Computed values

With PET-OMat-S (machine-learned potential), we obtain for Si₄V₃Zr (No. 25) (remark: doubtful: it relaxed to a cell whose proportions differ from the given one's by over 8%) a G_H of 54.71 GPa and a polycrystalline Young's modulus (Hill) of 145.4 GPa.